{"compound": "monoclinic Hf0.5Zr0.5O2 of space group P21/c doped with Y at a 3.12% cation-site fraction and F at a 1.56% anion-site fraction", "system": "stress-free, one quasi-random Zr16Hf15YO63F cell", "method": "LDA", "remark": "not checked against measurements", "relative energy (polar Pca2_1 phase = 0) [meV per formula unit]": -40.8}
{"compound": "chromium-doped HfO2, antipolar orthorhombic phase (Pbca), 12.5% of cation sites doped, 3.12% of oxygen sites vacant as compensation", "system": "stress-free, one quasi-random Hf28Cr4O62 cell", "method": "PBEsol", "remark": "not checked against measurements", "relative energy (polar Pca2_1 phase = 0) [meV per formula unit]": -9.2}